DFT results

| Crystal | Theory | Remark | ΔE(terrace → step foot) [eV] |
|---|---|---|---|
| lone In adatom on stepped Rh(111) at the B step (triangular microfacet) | DFT-PBEsol | - | -0.763 |
| single Rh adatom at a type-A step edge (square microfacet) of Au(111) | DFT-PBEsol | the adatom is metastable, as it's lower once it enters or rearranges the surface | -1.209 |
| lone Ru adatom on stepped Re(0001) at the B step (triangular microfacet) | RPBE | - | -0.549 |
| single Sn atom adsorbed at a close-packed step of Cu(100) | r²SCAN+rVV10 | - | -0.440 |
| lone Rh adatom on stepped Pt(111) at the B step (triangular microfacet) | DFT-PBEsol | functionals disagree on its spin | -0.932 |
| single In atom adsorbed at a close-packed step of Nb(110) | DFT-PBEsol | - | -0.896 |
| a single Ti adatom at an A step (with a square microfacet) of Pd(111) | DFT-PBEsol | the adatom is metastable, as it's lower once it enters or rearranges the surface | -1.121 |
| single Zr adatom at a type-A step edge (square microfacet) of Ag(111) | RPBE | the adatom is metastable, as it's lower once it enters or rearranges the surface; functionals disagree on its spin | -0.790 |
| a single Au adatom at a close-packed step of V(110) | DFT-PBEsol | - | -0.382 |